r²SCAN run on holmium oxysulfate [C2/c, No. 15] finished: E_form = -3.0 eV atom⁻¹